Task: estimate the r2SCAN+rVV10 result for the etch step (*O)2SiF2 + PF5(g) → (*O)SiF3 + *OPF4 (PF5 breaking the Si-O back bond; once the site has reacted with 1 HF) on amorphous SiO2 with a surface OH density of 4.1 nm⁻² (Si site with initial bond lengths Si-F 1.57, 1.58 Å and Si-O 1.59, 1.61 Å, breaking the 1.59 Å bond, 1.45 nm² cell) (remark: one patch of a glass that a learned potential made; one site of one small amorphous model; the surface is metastable, as it has a lower form; so low a frequency is only rough).
Answer: lower bound on the transition state's imaginary frequency 69 cm-1